crystal  symmetry  theory  bulk modulus [GPa]
SnAl3Pd2  No. 224  PBEsol  117